Simulation summary

* Ba₂GeTe₄ (P2₁/m): GGA-PBEsol (remark: doubtful) electron effective mass 0.57 m_0
* InPO₄ (I4₁/amd), with the lattice vectors of LuPO₄: HSE06 hybrid DFT calculated bandgap 4.70 eV [experimental value: unstrained InPO4 (Cmcm): band gap = 3.8 eV]
* CrC₂ (P6/mmm), with the lattice vectors of CrB₂: HISS calculated bandgap 0.00 eV
* 2H-WS₂ (P6₃/mmc), at 2 GPa: r2SCAN+D3(BJ) relative volume variation -3.512 %
* BaAuZnGe₂ (I4mm): GGA-PBEsol electronic density of states near the Fermi level (within about 0.2 eV) 0.324 states/eV per atom, polycrystalline shear modulus in the Voigt-Reuss-Hill approximation 33.89 GPa, E_VRH 87.50 GPa, elastic modulus C11 119.5 GPa, elastic modulus C12 37.11 GPa, elastic modulus C13 52.69 GPa
* Rh₂Ga₂Ge (P3̄m1): AM05 electronic density of states near the Fermi level (within about 0.2 eV) 0.514 states/eV per atom
* ScNiGe (P63mc): WC electronic density of states near the Fermi level (within about 0.2 eV) 0.662 states/eV per atom
* Cd₄Zn₃S₅Te₂ (R3m), at 1.5 GPa: HISS V/N 24.5 Å3/atom